First-principles data

compound; system; functional; remark; result
α-cristobalite SiO2(101) surface with 4.9 Si-CH3 groups per nm²; "surface C atom (bonded to 3 H and Si; level with the surface's top heavy atom; one of 4 alike)"; HSE06 ΔSCF on r2SCAN+rVV10 geometries; its lab check passed, but had no case like this; core-level C 1s binding energy (from the vacuum level, calibrated to one measured line) 289.31 eV
amorphous InGaZnO4; "O atom (bonded to 2 In and 1 Ga; 3.72 Å from the defect) at an O vacancy holding one H (charge +1; as H on metal; the missing O was bonded to 1 In, 1 Ga and 2 Zn; nearest metals Ga at 1.9 Å, In at 2.3 Å, Zn at 2.6 Å, Zn at 3.1 Å and In at 3.6 Å)"; r²SCAN; "not checked against measurements; a learned potential made the glass; includes a lasting rearrangement of the glass; without the cell's charged background, about 0.2 eV higher per unit of positive charge; with the core hole its sign may differ"; "initial-state O 1s binding-energy shift (relative to its element's mean in the defect-free film) -0.02 eV; initial-state O 1s binding-energy shift (relative to the same atom without the defect) -0.01 eV"